Simulation summary

The H adatom on the (111) surface of Al [Fm-3m, No. 225] (H* on the hcp site in the middle of the terrace (CN = 3 to terrace Al), one adsorbate per 8.5 Å step length, non-reconstructed (332) vicinal slab, 13.1 Å terraces, close-packed B-step with a triangular microfacet) was studied in r2SCAN+rVV10 on rescaled PBEsol geometries (remark: not checked against measurements), where its energy relative to its best terrace site equals 0.19 eV.
The B adatom on the (111) surface of Cu [Fm-3m, No. 225] ((557) vicinal, no reconstruction, 12.4 Å terraces separated by close-packed, square-microfaceted A steps, one B every 7.6 Å along the step direction, bound to 4 terrace Cu midway between steps) was studied in RPBE on rescaled PBEsol geometries (remark: not checked against measurements), where its energy relative to its best terrace site equals 0.00 eV.